Relaxed structures from a DFT study of these cases:
- an O vacancy with added H near the interface of Al2O3 on cation-terminated In0.5Ga0.5As(001)
- an O vacancy near the interface of Al2O3 on cation-terminated In0.5Ga0.5As(001)

They can include metastable forms and reference structures, such as a clean host or a free molecule. Learned potentials proposed many of the starting structures, and made any amorphous part.

A periodic cell (Al58As48Ga28H3In28O97, charge -1), relaxed in r2SCAN:
262
Lattice="11.849 0 0 0 11.7451 0 0.4268 0.5867 31.418" pbc="T T T"
In 6.541 5.628 0.033
In 0.473 0.112 0.068
Ga 9.113 3.135 0.108
O 7.894 10.596 0.13
Ga 2.677 3.314 0.249
In 11.445 6.608 0.276
In 6.151 0.068 0.456
Ga 2.925 9.178 0.866
Ga 8.992 9.279 0.857
As 4.395 4.75 1.523
As 7.661 1.821 1.662
As 10.271 4.719 1.665
As 1.69 1.677 1.83
As 1.56 7.479 1.834
As 7.547 7.478 1.751
As 10.562 10.787 1.893
As 4.438 10.643 2.007
In 0.065 3.233 3.136
In 5.939 3.283 3.093
Ga 9.035 0.379 3.236
Ga 3.12 6.097 3.201
Ga 8.9 6.088 3.254
In 6.016 8.98 3.295
In 0.099 9.126 3.333
Ga 3.021 0.363 3.402
As 1.702 4.655 4.641
As 7.648 10.562 4.632
As 4.473 1.814 4.725
As 10.32 1.859 4.72
As 7.534 4.652 4.702
As 4.348 7.612 4.736
As 10.31 7.585 4.684
As 1.7 10.568 4.8
In 0.11 6.145 6.14
Ga 8.972 9.095 6.143
In 6.048 0.266 6.154
In 11.902 0.334 6.178
Ga 3.051 3.238 6.171
Ga 8.936 3.251 6.2
In 5.991 6.163 6.189
Ga 3.042 9.103 6.245
As 1.677 1.785 7.637
As 4.392 4.699 7.645
As 10.334 4.71 7.632
As 7.591 7.666 7.626
As 10.316 10.568 7.614
As 7.602 1.755 7.653
As 1.662 7.627 7.655
As 4.428 10.582 7.653
Ga 3.035 0.306 9.106
Ga 8.969 0.28 9.111
In 6.002 3.242 9.12
In 11.916 3.233 9.132
Ga 3.037 6.162 9.111
Ga 8.977 6.202 9.087
In 6.004 9.117 9.15
In 11.901 9.112 9.112
As 7.615 4.744 10.545
As 10.335 1.728 10.583
As 4.393 1.778 10.565
As 1.648 4.743 10.573
As 4.414 7.6 10.577
As 10.319 7.645 10.59
As 1.643 10.593 10.56
As 7.609 10.587 10.599
Ga 3.018 3.264 12.005
Ga 8.983 3.265 11.999
Ga 2.994 9.07 11.978
In 11.9 0.264 12.124
In 6.04 0.37 12.053
In 6.06 6.197 12.1
In 11.925 6.202 12.102
Ga 8.949 9.095 12.081
As 4.4 10.54 13.336
As 1.647 1.847 13.478
As 7.583 1.924 13.503
As 4.407 4.7 13.471
As 10.342 4.674 13.514
As 7.662 7.624 13.614
As 1.654 7.694 13.562
As 10.269 10.538 13.579
Ga 3.055 12.018 14.734
Ga 8.899 0.407 14.933
Ga 3.086 6.182 14.931
In 5.964 9.179 14.914
In 5.954 3.324 15.08
In 11.954 3.309 15.08
Ga 9.025 6.039 15.114
In 11.764 8.98 15.139
As 1.589 10.729 16.191
As 4.493 1.497 16.288
As 4.529 7.571 16.42
As 7.483 10.753 16.369
As 10.322 1.771 16.462
As 1.817 4.736 16.481
As 7.503 4.761 16.659
As 10.267 7.453 16.731
Ga 2.883 9.057 17.362
Ga 9.637 10.045 17.47
Ga 3.023 2.855 17.597
In 6.861 7.24 17.789
In 12.053 0.4 17.97
Ga 8.81 2.971 17.977
O 1.54 7.961 18.138
In 6.099 0.436 18.209
In 0.37 6.199 18.178
O 1.581 2.058 18.538
O 7.86 1.565 18.914
O 4.342 3.279 18.92
H 9.565 3.818 19.055
O 2.807 10.001 19.071
O 8.7 10.147 19.237
O 3.674 6.121 19.483
O 4.391 0.666 19.594
Al 1.379 8.944 19.57
O 0.806 4.632 19.691
Al 4.682 4.781 19.706
H 7.151 5.295 19.663
Al 7.213 9.283 19.705
O 5.698 10.158 19.672
O 6.3 5.716 19.861
O 11.548 9.327 19.883
Al 1.177 2.94 20.005
O 11.704 11.753 20.01
Al 4.047 10.75 20.108
Al 10.236 10.636 20.153
O 11.814 6.955 20.474
Al 4.393 2.214 20.552
Al 8.046 1.474 20.729
O 11.505 2.516 20.806
O 6.302 2.196 20.913
O 2.314 8.291 20.942
Al 3.208 6.818 20.958
O 9.61 0.517 21.135
O 2.634 2.919 21.05
Al 0.53 5.501 21.179
O 7.291 8.185 21.16
O 4.807 4.036 21.338
Al 11.067 8.331 21.354
O 8.589 3.112 21.508
Al 6.284 6.744 21.48
O 9.682 9.571 21.485
Al 11.469 0.854 21.629
O 3.22 10.608 21.79
Al 10.336 3.284 21.922
Al 6.729 3.66 21.942
O 2.213 5.648 21.913
O 7.38 11.919 21.916
O 4.63 6.953 22.006
O 4.331 1.196 22.169
O 11.032 4.901 22.197
O 1.288 0.929 22.394
Al 3.122 4.074 22.391
O 6.992 5.411 22.394
O 9.932 7.377 22.476
Al 8.561 8.566 22.495
Al 2.2 9.231 22.454
Al 6.015 1.069 22.6
O 0.39 9.024 22.557
Al 9.021 11.484 22.797
Al 2.905 12.092 22.814
O 10.905 11.458 23.065
O 11.048 2.33 23.246
O 6.534 2.677 23.383
Al 10.354 6 23.454
O 1.654 3.753 23.585
O 2.922 8.091 23.636
O 4.205 4.746 23.674
O 8.566 9.962 23.684
Al 1.088 2.065 23.784
Al 3.837 6.549 23.804
O 7.615 7.674 23.797
Al 11.849 10.222 23.821
O 8.866 1.161 23.949
Al 7.385 5.963 24.06
O 1.836 10.335 24.073
O 9.032 5.153 24.242
O 2.84 1.285 24.356
O 11.798 6.345 24.438
O 6.201 12.177 24.374
Al 7.359 1.751 24.609
Al 1.226 5.089 24.723
O 5.291 6.783 24.767
Al 10.356 1.653 24.878
Al 8.186 8.928 25.096
Al 2.433 8.978 25.093
O 12.135 1.451 25.23
Al 5.085 4.676 25.234
O 11.048 9.536 25.235
O 6.858 4.785 25.257
O 2.671 5.921 25.25
O 6.371 9.518 25.396
O 9.473 7.55 25.552
Al 8.587 4.113 25.719
Al 11.431 7.755 25.693
O 10.272 3.329 25.787
Al 3.733 1.463 25.876
Al 5.411 8.139 25.913
Al 6.103 11.204 25.852
O 4.666 3.034 25.957
O 7.856 2.502 26.073
O 1.274 8.299 26.206
O 3.75 8.756 26.226
O 1.07 4.287 26.305
O 9.784 12.225 26.267
O 4.604 11.798 26.54
O 8.611 9.688 26.694
Al 10.311 10.489 26.691
Al 0.777 1.034 26.835
O 4.568 5.353 26.916
Al 2.654 5.094 27.02
O 11.163 6.564 27.047
O 2.43 1.484 27.119
Al 11.456 3.643 27.087
Al 9.398 6.64 27.058
O 6.598 7.457 27.093
O 12.131 11.16 27.057
O 6.978 12.031 27.201
O 8.765 5.022 27.26
Al 8.493 1.256 27.362
Al 2.621 8.087 27.598
Al 4.893 3.653 27.729
O 11.585 2.051 27.87
O 1.942 6.441 27.979
Al 7.649 8.826 28.035
Al 5.627 6.317 28.141
O 3.138 3.8 28.207
O 10.839 9.444 28.211
Al 12.13 6.196 28.446
O 4.187 7.55 28.411
O 6.07 9.697 28.438
Al 5.441 12.091 28.35
O 4.945 2.08 28.462
O 8.838 2.646 28.538
O 6.304 4.598 28.477
O 8.884 7.452 28.471
Al 12.229 10.409 28.62
Al 8.048 4.202 28.726
O 11.775 4.483 28.68
O 1.977 9.514 28.692
Al 3.111 1.946 28.756
O 9.261 12.032 28.816
O 3.736 11.891 29.143
Al 10.577 1.405 29.226
Al 5.208 8.555 29.436
Al 10.009 8.467 29.462
O 8.45 9.491 29.521
O 11.453 7.176 29.678
O 11.768 11.764 29.72
O 6.2 7.103 29.755
Al 3.041 10.467 29.765
Al 8.095 11.151 29.79
O 6.539 12.017 29.828
O 1.745 2.124 29.913
Al 0.66 3.528 30.019
O 8.35 4.741 30.436
O 10.912 2.671 30.568
O 4.194 9.374 30.589
H 4.143 3.253 30.694
O 1.508 4.651 31.058
O 10.472 8.813 31.179
O 2.151 10.779 31.246

A periodic cell (Al58As48Ga28H3In28O97, charge +3), relaxed in HSE06:
262
Lattice="11.849 0 0 0 11.7451 0 0.4268 0.5867 31.418" pbc="T T T"
In 6.522 5.624 0.044
In 0.511 0.061 0.124
Ga 9.075 3.104 0.083
O 7.908 10.586 0.133
Ga 2.678 3.294 0.24
In 11.43 6.593 0.314
In 6.162 0.034 0.467
Ga 2.94 9.149 0.868
Ga 8.989 9.257 0.86
As 4.391 4.733 1.513
As 7.645 1.804 1.663
As 10.25 4.689 1.654
As 1.692 1.678 1.839
As 1.549 7.474 1.846
As 7.533 7.466 1.755
As 10.559 10.77 1.9
As 4.442 10.629 2.013
In 0.052 3.228 3.12
In 5.932 3.272 3.073
Ga 9.032 0.381 3.225
Ga 3.11 6.088 3.186
Ga 8.892 6.076 3.241
In 6.013 8.97 3.292
In 0.097 9.122 3.335
Ga 3.027 0.36 3.396
As 1.681 4.657 4.63
As 7.636 10.566 4.624
As 4.468 1.828 4.72
As 10.315 1.864 4.714
As 7.514 4.649 4.686
As 4.337 7.611 4.727
As 10.296 7.592 4.675
As 1.687 10.577 4.793
In 6.043 0.281 6.119
In 11.895 0.346 6.148
Ga 3.038 3.254 6.146
In 0.097 6.158 6.104
Ga 8.961 9.109 6.121
Ga 8.924 3.266 6.168
In 5.977 6.163 6.15
Ga 3.032 9.114 6.214
As 1.658 1.806 7.62
As 7.581 1.782 7.631
As 4.377 4.724 7.636
As 10.315 4.737 7.611
As 1.637 7.646 7.631
As 7.566 7.668 7.6
As 4.412 10.612 7.625
As 10.305 10.601 7.603
Ga 8.952 6.222 9.045
Ga 3.025 0.34 9.061
Ga 8.957 0.328 9.066
In 5.986 3.264 9.073
In 11.904 3.27 9.072
Ga 3.014 6.197 9.068
In 5.978 9.129 9.072
In 11.891 9.141 9.06
As 1.624 4.776 10.547
As 7.571 4.776 10.539
As 1.617 10.638 10.532
As 7.576 10.608 10.527
As 4.384 1.813 10.551
As 10.318 1.803 10.562
As 4.366 7.668 10.552
As 10.304 7.676 10.551
Ga 3.005 3.313 11.949
Ga 2.956 9.141 11.942
In 11.897 0.342 12.043
In 6.009 0.351 11.968
Ga 8.962 3.327 11.966
In 5.988 6.242 12.017
In 11.903 6.24 12.029
Ga 8.93 9.152 11.966
As 7.616 1.842 13.427
As 4.364 10.59 13.365
As 1.64 1.898 13.452
As 4.345 4.785 13.457
As 10.305 4.784 13.514
As 7.593 7.729 13.517
As 1.569 7.784 13.536
As 10.254 10.587 13.496
Ga 3.009 0.325 14.732
In 5.964 3.274 14.819
Ga 8.97 0.396 14.899
Ga 2.955 6.268 14.869
In 5.964 9.232 14.876
In 11.887 3.314 14.973
Ga 8.959 6.276 14.971
In 11.72 9.127 15.072
As 4.393 1.717 16.226
As 7.648 4.652 16.306
As 1.526 10.832 16.252
As 1.582 4.902 16.406
As 4.426 7.698 16.364
As 7.322 10.923 16.401
As 10.41 1.718 16.463
As 10.235 7.598 16.761
Ga 2.758 9.121 17.392
Ga 3.068 3.295 17.475
Ga 8.785 9.431 17.533
In 5.833 5.891 17.574
Ga 8.987 3.179 17.787
In 0.469 0.732 18.053
In 6.056 0.953 18.102
O 4.663 4.058 18.218
O 1.454 8.035 18.198
In 0.353 6.247 18.336
O 1.795 2.323 18.616
O 7.888 1.931 18.735
H 9.769 4.054 18.826
O 2.765 10.052 19.115
H 5.451 9.3 19.338
O 8.632 10.202 19.252
O 4.329 0.763 19.595
Al 1.326 8.996 19.641
O 3.346 5.8 19.71
O 6.051 6.032 19.723
O 0.76 4.715 19.835
Al 4.729 4.801 19.802
O 5.608 10.043 19.933
O 11.604 11.889 19.945
O 11.492 9.427 19.965
Al 1.327 3.088 20.121
Al 10.215 10.722 20.183
Al 3.898 10.882 20.183
Al 8.205 1.662 20.464
O 11.704 7.009 20.465
Al 7.41 9.893 20.641
O 11.617 2.572 20.847
O 6.512 1.385 20.871
Al 4.617 1.993 20.879
O 5.41 3.631 20.937
O 2.26 8.26 20.949
O 9.42 0.493 21.065
O 2.881 3.053 21.143
Al 3.092 6.754 21.065
Al 0.4 5.597 21.293
Al 6.236 6.752 21.339
O 7.26 8.226 21.292
O 8.643 3.183 21.367
Al 10.984 8.368 21.396
O 9.488 9.603 21.465
Al 11.528 0.912 21.67
O 3.097 10.587 21.778
Al 10.387 3.314 21.947
Al 6.933 3.699 21.956
O 4.577 6.892 21.997
O 7.297 11.011 22.004
O 2.041 5.693 22.111
O 4.449 0.901 22.287
O 10.954 4.938 22.298
O 6.945 5.446 22.348
O 1.35 0.963 22.385
Al 6.209 0.638 22.548
O 9.924 7.386 22.508
Al 2.156 9.184 22.472
Al 2.839 4.103 22.603
O 0.356 8.978 22.585
Al 8.519 8.457 22.657
Al 9.08 11.248 22.798
O 10.958 11.344 22.86
Al 2.879 11.976 22.95
O 11.005 2.216 23.196
O 6.673 2.453 23.154
O 4.212 4.668 23.526
Al 10.26 6.05 23.6
O 2.925 8.078 23.634
O 1.488 3.705 23.677
O 8.885 0.975 23.845
Al 3.828 6.518 23.775
O 8.779 9.805 23.826
Al 11.844 10.195 23.842
Al 1.074 1.983 23.858
O 7.608 7.615 23.933
O 1.863 10.341 24.045
Al 7.218 5.931 24.085
O 8.921 5.129 24.241
O 6.312 12.035 24.345
O 2.798 1.293 24.386
Al 7.405 1.649 24.514
O 11.768 6.353 24.488
O 5.304 6.694 24.723
Al 1.15 5.1 24.802
Al 10.279 1.609 24.922
Al 2.465 8.96 25.105
O 12.062 1.323 25.217
Al 4.985 4.633 25.223
O 6.758 4.639 25.184
O 2.703 5.811 25.174
Al 8.222 8.849 25.21
O 11.101 9.54 25.278
O 6.404 9.466 25.411
O 9.541 7.495 25.563
Al 8.542 4.077 25.712
O 10.283 3.323 25.759
Al 11.451 7.759 25.767
Al 3.708 1.439 25.923
O 7.925 2.415 25.936
O 4.581 3.021 25.938
Al 5.446 8.079 25.904
Al 6.123 11.146 25.88
O 1.312 8.273 26.202
O 3.786 8.685 26.201
O 1.05 4.271 26.349
O 9.743 12.181 26.266
O 4.601 11.765 26.471
Al 10.314 10.467 26.747
O 8.637 9.63 26.758
Al 0.738 1.001 26.855
O 4.526 5.333 26.903
O 2.391 1.447 27.128
Al 11.419 3.627 27.124
Al 2.643 5.04 27.062
O 11.182 6.536 27.092
Al 9.417 6.6 27.092
O 6.613 7.391 27.072
O 12.106 11.136 27.104
O 8.711 5.01 27.231
O 6.965 12.008 27.21
Al 8.472 1.239 27.382
Al 2.647 8.053 27.614
Al 4.864 3.637 27.731
O 11.535 2.015 27.863
O 1.945 6.413 27.968
Al 5.61 6.301 28.149
Al 7.66 8.777 28.093
O 3.123 3.76 28.224
O 10.867 9.389 28.223
O 4.923 2.048 28.411
O 4.197 7.522 28.415
O 6.087 9.646 28.43
Al 5.459 12.081 28.375
O 8.639 2.651 28.465
O 6.241 4.597 28.476
Al 12.146 6.16 28.497
O 8.895 7.415 28.498
Al 0.409 10.345 28.644
Al 7.972 4.209 28.73
O 11.76 4.45 28.704
O 2.013 9.484 28.68
Al 3.094 1.909 28.77
O 9.284 12.047 28.833
O 3.752 11.862 29.122
Al 10.68 1.284 29.279
Al 5.219 8.53 29.444
Al 10.027 8.433 29.489
O 8.48 9.48 29.534
O 6.222 7.091 29.743
O 11.48 7.156 29.712
Al 3.067 10.442 29.766
Al 8.116 11.141 29.801
O 11.815 11.684 29.757
O 6.55 11.992 29.836
O 1.71 2.072 29.904
Al 0.641 3.484 30.047
O 8.309 4.729 30.432
O 10.881 2.625 30.547
O 4.209 9.349 30.59
H 4.128 3.199 30.678
O 1.505 4.611 31.052
O 10.473 8.78 31.201
O 2.182 10.756 31.241

A periodic cell (Al58As48Ga28H3In28O97, charge +3), relaxed in HSE06:
262
Lattice="11.849 0 0 0 11.7451 0 0.4268 0.5867 31.418" pbc="T T T"
In 0.504 0.057 0.124
Ga 9.07 3.099 0.088
In 6.516 5.615 0.05
O 7.9 10.579 0.137
Ga 2.673 3.284 0.243
In 11.422 6.583 0.311
In 6.152 0.022 0.47
Ga 2.93 9.139 0.867
Ga 8.98 9.248 0.863
As 4.385 4.717 1.517
As 7.638 1.79 1.662
As 10.244 4.679 1.657
As 1.686 1.666 1.841
As 1.541 7.459 1.842
As 7.526 7.454 1.759
As 10.553 10.756 1.901
As 4.434 10.613 2.015
In 5.922 3.25 3.077
In 11.889 3.21 3.122
Ga 9.021 0.362 3.225
Ga 3.097 6.069 3.185
Ga 8.883 6.059 3.245
In 6.001 8.951 3.296
In 0.086 9.101 3.335
Ga 3.016 0.341 3.4
As 1.67 4.636 4.632
As 7.627 10.544 4.626
As 4.459 1.803 4.725
As 10.304 1.842 4.713
As 7.504 4.625 4.687
As 4.323 7.589 4.725
As 10.288 7.57 4.68
As 1.677 10.553 4.794
In 6.03 0.249 6.125
In 11.88 0.319 6.147
Ga 3.025 3.228 6.148
In 0.083 6.129 6.11
In 5.957 6.133 6.146
Ga 8.948 9.083 6.124
Ga 8.911 3.237 6.17
Ga 3.019 9.085 6.216
As 7.571 1.749 7.635
As 1.644 1.774 7.618
As 4.362 4.695 7.639
As 10.303 4.703 7.615
As 1.628 7.615 7.635
As 7.546 7.635 7.594
As 4.401 10.575 7.632
As 10.293 10.572 7.605
Ga 8.925 6.184 9.036
Ga 3.009 0.306 9.058
Ga 8.944 0.293 9.073
In 5.971 3.23 9.072
In 11.889 3.229 9.078
Ga 2.998 6.162 9.077
In 5.959 9.08 9.081
In 11.879 9.109 9.06
As 4.366 1.779 10.545
As 7.555 4.735 10.541
As 10.276 7.641 10.528
As 1.607 10.604 10.532
As 7.561 10.563 10.525
As 10.307 1.761 10.575
As 1.609 4.734 10.554
As 4.354 7.618 10.574
Ga 2.943 9.107 11.946
In 5.982 0.303 11.954
Ga 2.987 3.265 11.956
Ga 8.941 3.284 11.973
In 5.967 6.173 12.041
In 11.848 6.189 12.003
Ga 8.918 9.108 11.964
In 11.89 0.298 12.057
As 7.605 1.772 13.417
As 4.342 10.564 13.375
As 1.633 1.854 13.468
As 4.339 4.699 13.494
As 10.28 4.739 13.525
As 1.498 7.748 13.489
As 7.586 7.673 13.513
As 10.241 10.539 13.498
Ga 3.022 0.316 14.775
Ga 2.87 6.222 14.79
In 6.007 9.237 14.848
Ga 8.958 0.338 14.91
In 5.934 3.106 14.861
In 11.876 3.277 14.977
Ga 8.93 6.222 14.991
In 11.697 9.084 15.087
As 4.313 7.736 16.199
As 1.499 10.805 16.249
As 7.615 4.578 16.32
As 4.458 1.538 16.366
As 1.595 4.847 16.405
As 7.34 10.875 16.423
As 10.401 1.673 16.459
As 10.212 7.553 16.785
In 5.507 5.716 17.129
Ga 2.757 9.133 17.415
Ga 3.045 3.157 17.451
Ga 8.778 9.399 17.601
Ga 8.937 3.054 17.807
In 0.455 0.686 18.072
O 4.624 4.057 18.193
O 1.486 8.008 18.218
In 0.353 6.25 18.308
In 6.039 0.586 18.395
O 1.751 2.305 18.618
O 7.898 1.797 18.765
H 9.672 3.99 18.836
O 2.749 10.07 19.114
O 8.628 10.205 19.304
O 4.184 0.86 19.637
H 7.14 5.723 19.591
Al 1.335 8.997 19.644
O 3.595 5.977 19.684
O 0.858 4.75 19.829
Al 4.81 4.803 19.756
O 6.253 6.033 19.809
O 5.662 10.424 19.792
O 11.501 9.429 19.931
O 11.602 11.893 19.972
Al 1.336 3.093 20.123
Al 10.214 10.72 20.201
Al 3.944 10.893 20.153
Al 8.21 1.657 20.499
O 11.727 7.026 20.467
Al 7.202 10.006 20.564
O 11.619 2.604 20.84
O 6.492 1.396 20.865
Al 4.582 2.036 20.903
O 5.451 3.666 20.922
O 2.278 8.287 20.961
O 9.455 0.528 21.109
O 2.906 3.107 21.138
Al 3.156 6.813 21.068
Al 0.444 5.623 21.283
O 7.243 8.334 21.278
O 8.64 3.211 21.371
Al 11.014 8.393 21.4
Al 6.27 6.869 21.51
O 9.61 9.645 21.531
Al 11.524 0.935 21.681
O 3.137 10.612 21.785
Al 10.399 3.342 21.945
Al 6.946 3.718 21.989
O 4.609 6.962 22.048
O 7.334 11.047 22.01
O 2.101 5.724 22.073
O 4.455 0.967 22.328
O 10.98 4.966 22.278
O 1.364 1.009 22.372
O 6.969 5.471 22.375
Al 6.207 0.646 22.547
O 9.915 7.403 22.486
Al 2.182 9.222 22.478
Al 2.859 4.139 22.609
Al 8.546 8.543 22.62
O 0.382 9.006 22.587
Al 9.107 11.272 22.801
O 10.986 11.402 22.923
Al 2.891 12.01 22.939
O 11.017 2.256 23.198
O 6.682 2.466 23.162
O 4.231 4.701 23.534
Al 10.27 6.075 23.577
O 2.928 8.104 23.65
O 1.498 3.742 23.668
Al 3.826 6.549 23.815
O 8.78 9.842 23.843
O 8.896 1.005 23.851
Al 1.084 2.012 23.857
O 7.598 7.647 23.865
Al 11.858 10.212 23.852
Al 7.266 5.958 24.112
O 1.872 10.368 24.057
O 8.946 5.142 24.241
O 6.319 12.043 24.347
O 2.795 1.317 24.39
Al 7.413 1.654 24.522
O 11.772 6.374 24.48
Al 1.148 5.12 24.81
O 5.308 6.716 24.753
Al 10.294 1.617 24.916
Al 2.464 8.991 25.116
O 12.074 1.359 25.223
Al 5.007 4.651 25.23
O 6.781 4.663 25.191
O 2.7 5.831 25.181
Al 8.214 8.865 25.197
O 11.102 9.542 25.277
O 6.403 9.472 25.416
O 9.516 7.499 25.551
Al 8.558 4.079 25.718
O 10.285 3.328 25.763
Al 11.452 7.772 25.762
Al 3.712 1.453 25.922
O 7.917 2.428 25.947
O 4.595 3.034 25.936
Al 5.439 8.098 25.935
Al 6.127 11.156 25.88
O 1.313 8.284 26.205
O 3.782 8.712 26.215
O 9.749 12.19 26.266
O 1.051 4.283 26.351
O 4.604 11.777 26.471
Al 10.313 10.474 26.743
O 8.638 9.637 26.753
Al 0.746 1.011 26.854
O 4.531 5.339 26.907
O 2.398 1.457 27.13
Al 11.422 3.629 27.126
Al 2.647 5.049 27.069
Al 9.412 6.612 27.086
O 11.178 6.552 27.083
O 6.623 7.394 27.079
O 12.112 11.144 27.096
O 8.72 5.016 27.234
O 6.969 12.013 27.213
Al 8.476 1.245 27.381
Al 2.644 8.063 27.616
Al 4.869 3.641 27.732
O 11.542 2.021 27.867
O 1.944 6.422 27.97
Al 7.665 8.785 28.089
O 3.128 3.768 28.226
Al 5.617 6.302 28.153
O 10.866 9.399 28.221
O 4.926 2.054 28.413
O 4.202 7.526 28.407
O 6.086 9.645 28.427
Al 5.46 12.087 28.375
O 8.66 2.656 28.467
O 6.25 4.598 28.473
Al 12.141 6.169 28.488
O 8.898 7.422 28.496
Al 0.41 10.354 28.639
Al 7.982 4.211 28.731
O 11.76 4.458 28.703
O 2.012 9.491 28.681
Al 3.097 1.916 28.775
O 9.283 12.05 28.834
O 3.754 11.867 29.124
Al 10.676 1.293 29.277
Al 5.22 8.53 29.444
Al 10.028 8.439 29.488
O 8.481 9.486 29.531
O 11.48 7.162 29.707
O 6.215 7.087 29.75
Al 3.067 10.447 29.767
Al 8.116 11.145 29.803
O 11.813 11.691 29.754
O 6.549 11.993 29.836
O 1.71 2.077 29.904
Al 0.638 3.487 30.047
O 8.307 4.727 30.437
O 10.88 2.628 30.549
O 4.207 9.348 30.588
H 4.121 3.186 30.681
O 1.503 4.609 31.057
O 10.464 8.772 31.203
O 2.179 10.755 31.241
